{"compound": "Br/Si(100)-(2×1) (two Br per dimer, one on each atom)", "system": "one impact of a neutral 5 eV H atom, incident along the normal, on a line that passes 0.93 Å from Br 2.1 Å above the top and 0.70 Å from Si at the top, slab at 0 K, at the moment of the greatest force on the projectile", "method": "RPBE on r2SCAN geometries", "remark": "not checked against measurements; one trajectory, not a mean", "potential energy V (zero for the slab at rest with the projectile far away) [eV]": 4.45}
{"compound": "amorphous SiO2 with 4.1 Si-CH3 per nm²", "system": "one impact of a neutral 35 eV Ar atom, incident along the normal, on a line that passes 0.98 Å from H 1.2 Å above the top and 1.54 Å from H 1.4 Å above the top, slab at 0 K, at the moment of the greatest force on the projectile", "method": "DFT (r2SCAN)", "remark": "not checked against measurements; one trajectory, not a mean; a learned potential made the glass", "potential energy V (zero for the slab at rest with the projectile far away) [eV]": 10.95}
{"compound": "reconstructed clean β-Si3N4(0001)", "system": "one impact of a neutral 25 eV C atom, incident along the normal, on a line that passes 1.78 Å from N 0.8 Å below the top and 0.46 Å from Si 1.9 Å below the top, slab at 0 K, at the moment of the greatest force on the projectile", "method": "RPBE on r2SCAN geometries", "remark": "not checked against measurements; one trajectory, not a mean", "potential energy V (zero for the slab at rest with the projectile far away) [eV]": 16.44}
{"compound": "reconstructed amorphous Al2O3 with F", "system": "one impact of a neutral 5 eV H atom, incident along the normal, on a line that passes 1.32 Å from F 0.7 Å above the top and 1.45 Å from Al 0.5 Å below the top, slab at 0 K, at the moment of the greatest force on the projectile", "method": "r2SCAN+rVV10 on r2SCAN geometries", "remark": "not checked against measurements; one trajectory, not a mean; a learned potential made the glass", "potential energy V (zero for the slab at rest with the projectile far away) [eV]": 2.52}
{"compound": "bare monoclinic HfO2(-111)", "system": "one impact of a neutral 25 eV O atom, incident along the normal, on a line that passes 0.80 Å from O 1.2 Å below the top and 1.59 Å from Hf 1.2 Å below the top, slab at 0 K, at the moment of the greatest force on the projectile", "method": "PBEsol on r2SCAN geometries", "remark": "not checked against measurements; one trajectory, not a mean", "potential energy V (zero for the slab at rest with the projectile far away) [eV]": 6.51}
{"compound": "Cl/Ge(100)-(2×1) (two Cl per dimer, one on each atom)", "system": "one impact of a neutral 25 eV Ar atom, incident along the normal, on a line that passes 0.90 Å from Cl 2.0 Å above the top and 0.65 Å from Ge at the top, slab at 0 K, at the moment of the greatest force on the projectile", "method": "PBEsol on r2SCAN geometries", "remark": "not checked against measurements; one trajectory, not a mean", "potential energy V (zero for the slab at rest with the projectile far away) [eV]": 9.50}